[r2SCAN with a full core hole] a-InGaZnO4 (low density, 4.75 g/cc), O atom (neighbours Zn at 1.85 Å (which has 3 O), Ga at 1.86 Å (4 O), In at 2.19 Å (5 O)), quenched sample no. 1, free of defects, convolved with a 1 eV broadening function, energies calibrated on the observed peak of ZnO (remark: not checked against measurements; a learned potential made the glass): peak cross-section of the O K-edge absorption (1st of 4 peaks) = 1.31 Mb, peak cross-section of the O K-edge absorption (2nd of 4 peaks) = 0.75 Mb, peak cross-section of the O K-edge absorption (3rd of 4 peaks) = 0.59 Mb, peak cross-section of the O K-edge absorption (4th of 4 peaks) = 0.44 Mb